| compound | system | method | remark | result |
|---|---|---|---|---|
| clean Ru(0001) | reaction [C4H9S]* + CoCp(CO)2 → [C4H9S]Co(C5H5)(CO)* + CO (CoCp(CO)2 = dicarbonyl(cyclopentadienyl)cobalt) at a full inhibitor layer of butanethiol (bound by BuSH → C4H9S* + ½ H2; 5.7 per nm²), less one molecule per cell,, 1.57 nm² cell | optB88-vdW//r2SCAN+rVV10 | not checked against measurements; a spectator ligand has slipped on or left its metal | E(adsorbed products) − E(separated reactants) -0.46 eV |
| m-HfO<sub>2</sub>(001), clean surface | etch step HF(g) → F (on 2 Hf) + H (on 1 O) (HF splitting its H-F bond, starting over Hf and O), 1.06 nm² cell | r2SCAN+rVV10 | the surface is metastable, as it has a lower form | zero-point energy correction to the reaction energy, from separated reactants to product 0.10 eV |
| Al(CH<sub>3</sub>CH(CH<sub>2</sub>)CH<sub>3</sub>)(Me-amd)* → Al(CH<sub>3</sub>CH(CH<sub>2</sub>)CH<sub>3</sub>)* + Me-amd* on the Al/Ir-terminated IrAl(110) surface | Me-amd: N,N'-dimethylacetamidinate | harmonic transition-state theory on r2SCAN+rVV10//rev-vdW-DF2 | the same calculation in rev-vdW-DF2 missed its lab check on barriers | base-10 logarithm of the forward reaction rate constant in s⁻¹ at 200 °C 4.2; base-10 logarithm of the forward reaction rate constant in s⁻¹ at 300 °C 5.6; base-10 logarithm of the forward reaction rate constant in s⁻¹ at 400 °C 6.7; lg(k<sub>rev</sub>/s⁻¹) at 300 °C, site-normalised, unit coverages 6.2 |
| the reaction Ru(C2H5)Cl3* → Ru(C2H4)Cl3* + H* on Al-terminated RuAl(100) | - | harmonic transition-state theory on RPBE//rev-vdW-DF2 | - | base-10 logarithm of the forward reaction rate constant in s⁻¹ at 200 °C -3.0; base-10 logarithm of the forward reaction rate constant in s⁻¹ at 300 °C -0.2; base-10 logarithm of the forward reaction rate constant in s⁻¹ at 400 °C 1.7 |
| surface reaction MoO<sub>2</sub>_ads → MoO_ads + O_ads on single-crystal Mo(321) | - | r2SCAN+rVV10//rev-vdW-DF2 | this method puts whole depositions too far uphill | reaction energy E<sub>rxn</sub>, non-interacting separate adsorbates 0.07 eV |
| aqueous equilibrium [MoO(OH)3(H2O)] + Cl⁻ + H⁺ ⇌ [MoOCl(OH)2(H2O)2] | - | ωB97M-V/SMD//B3LYP-D4 with no outer waters and a literature proton hydration energy | not checked against measurements, and ωB97M-V/SMD's mean absolute error on binding constants is 8.1 log units | logarithm of the equilibrium constant (log_10 K) at 25 °C 6.8; standard Gibbs energy of reaction (Δ<sub>r</sub>G°) at 25 °C -38.6 kJ mol⁻¹ |
| InGaZnO<sub>4</sub> quenched into the amorphous state at 3 K ps⁻¹ | Zn atom (bonded to 5 O; 3.21 Å from the defect) at an O vacancy (charge +2; the missing O was bonded to 2 Ga and 1 Zn; nearest metals Ga at 1.9 Å, Zn at 1.9 Å, Ga at 2.0 Å, Zn at 3.2 Å and Zn at 3.3 Å) | LAK on r2SCAN geometries | such values missed their lab check; a learned potential made the glass | zinc-67 quadrupolar coupling C_Q 19.3 MHz |
| Y adatom on free-standing 1H-MoS<sub>2</sub> monolayer with a MoS_3 vacancy cut from the upper face, one Mo removed with three of its S neighbours | where it lands from above, in a periodic sheet of 77 atoms | HSE06+rVV10 on r2SCAN+rVV10 geometries | - | top filled electronic level, measured from the vacuum level on the side where the atom sits -5.90 eV; E<sub>LUMO</sub> vs. vacuum level on the side with the atom -5.13 eV |
| RuClBr + Br⁻ channel of DEA to gaseous RuClBr<sub>2</sub> | - | PBE0-D3(BJ)//ωB97X-D3(BJ) | not checked against measurements | thermodynamic threshold (T = 0 K) -1.25 eV |
| amorphous mixed oxide of indium, gallium and zinc in the atomic proportions 4:2:3 | Zn atom (bonded to 4 O at 1.89 to 2.11 Å), defect-free, quenched sample 5 | r2SCAN with semicore states | such values missed their lab check; a learned potential made the glass | zinc-67 quadrupolar coupling C_Q -22.8 MHz |
| Ruddlesden-Popper-type Ba<sub>3</sub>Hf<sub>2</sub>O<sub>7</sub> | (001) film at +2% biaxial strain, space group Cmcm, the ideal Ruddlesden-Popper cell's axes a ≤ b, single domain at 0 K and fixed strain | PBEsol | not checked against measurements; functionals give different space groups | orientationally averaged static dielectric constant 55.2; static dielectric constant ε<sub>s</sub> normal to the film plane 20.8; static dielectric constant ε<sub>0</sub> in the a direction 72.4; static permittivity in the b direction 72.4; c-axis static κ 20.8 |
| gas-phase dissociative ionization e⁻ + Si(tBu)F2 → Si(tBu)F + F⁺ + 2 e⁻ | - | B2GP-PLYP-D3(BJ)//ωB97X-D3(BJ) | not checked against measurements | thermodynamic threshold (T = 0 K) 22.63 eV |
| gaseous trimethoxyborane (B(OMe)3) | O atom (bonded to B and C; one of 3 alike), isolated molecule | r2SCAN ΔSCF on r2SCAN+rVV10 geometries | - | E<sub>B</sub>(O 1s) (E<sub>vac</sub> = 0, calibrated to one experimental line) 538.34 eV; O 1s CLS relative to O coordinated to 2 H in an isolated H<sub>2</sub>O molecule -1.56 eV; O 1s XPS shift due to initial-state effects, relative to O with 2 bonded H neighbors in H<sub>2</sub>O vapor -0.07 eV; final-state relaxation contribution to the O 1s chemical shift from oxygen bonded to 2 hydrogen atoms in the free H<sub>2</sub>O molecule -1.49 eV |
| reaction CuI* + Al* → AlI* + Cu* on Al-terminated θ-CuAl2(001) | - | harmonic transition-state theory on r2SCAN+rVV10//rev-vdW-DF2 | the same calculation in rev-vdW-DF2 missed its lab check on barriers; the surface itself rearranges; the saddle is only one stage's, and another may be higher; DFT didn't follow the whole path | lg(k<sub>rev</sub>/s⁻¹) at 300 °C, site-normalised, unit coverages 13.1 |
| dried amorphous SiO2, with strained, exposed Si and 1.4 free OH per nm² | reaction SnCl4 → SnCl3* + Cl*, 1.45 nm² cell | HSE06-D3(BJ)//r2SCAN+rVV10 | r2SCAN+rVV10 missed its lab check on barriers; an unconfirmed saddle; one patch of a glass that a learned potential made; the slab has a lower form | activation barrier relative to the adsorbed state 0.59 eV; energy of the transition state with respect to the separated reactants -0.38 eV |
| the aqueous oxidation of the Ga-Sb bond of GaCl2(H2O)-SbH2 (a cluster model of GaSb) by Br2 | 3 further explicit waters, etchant at 1 mol/L, multistep oxidation | PBE0-D3(BJ)/SMD//B3LYP-D4 | this method missed its lab check; the change with temperature is unreliable; rough, as its top isn't a saddle; B3LYP-D4 and ωB97M-V disagree, so the saddle may be misplaced; the metal has fewer neighbors than in many solids, so may react far more easily than its film; the metal may hold too few waters; ωB97M-V's barriers on metals are below measured ones | log10 of the Eyring rate constant per bond (s⁻¹) at 80 °C and 1 M etchant 10.5 |